TiRhAl in No. 189 was studied in r2SCAN, where its N(EF) equals 0.32 per eV per atom. Within r2SCAN, La2MoTe3O12 in Pnma is found to have a conduction-band effective mass along a of 3.6 m_e, an electron effective mass along b of 5.3 m_e and an effective electron mass in the c direction of 15 m_e. Within r2SCAN shifted to the HSE06 gap, BaEu2Ti2O7 in No. 139 is found to have a RI (long-wavelength limit) of 3.60, a high-frequency dielectric constant ε∞ of 13.0, a refractive index at 589 nm of 1.45, a zero-frequency electronic birefringence Δn(0) of 0.629, a Δn(589 nm) of 0.581 and an absorption threshold for vertical transitions at α = 1 μm⁻¹ of 0.78 eV. C10H18O3 in No. 2 was studied in r2SCAN+rVV10 shifted to the HSE06 gap, where its RI (long-wavelength limit) equals 1.58, its high-frequency dielectric constant ε∞ equals 2.51, its refractive index at 589 nm equals 1.60, its zero-frequency electronic birefringence Δn(0) equals 0.052, its Δn(589 nm) equals 0.055 and its Abbe value equals 71. YScGaAl in No. 216 was studied in r2SCAN, where its NN Sc–Ga separation equals 3.01 angstrom, its NN Y–Al separation equals 3.01 angstrom and its NN Y–Ga separation equals 3.01 angstrom. Y2HfN3 in No. 164 was studied in r2SCAN, where its unscreened Drude plasma frequency ħω_p equals 5.19 eV, its smallest principal Drude plasma energy ħω_p equals 4.65 eV, its position of the lowest plasmon resonance equals 2.04 eV, its transparency window width above the plasmon energy equals 0.72 eV, its localised surface plasmon Q factor (−ε1/ε2) for 633 nm light equals 1.4 and its αs (opaque sample) equals 41 %. Within r2SCAN, Y2MoRu3 in No. 166 is found to have a d ln M/d ln V of 3.99 and a bulk modulus of 164 GPa. Within HSE06, C19H14O2S3 in No. 2 is found to have a calculated band-gap energy of 2.69 eV.